Computed values

With PET-OMAD-S (machine-learned potential), we obtain for the Hf-Mo-Nb compound HfMoNb in P4/nmm, #129 (remark: without LO-TO splitting) a maximum zone-center phonon frequency (no LO-TO splitting) of 231 cm-1.
Calculations on BaSrCa$_2$Bi$_2$O in I4mm, #107 with hybrid DFT (HSE06) yield a formation energy per atom of -1.7 eV/atom.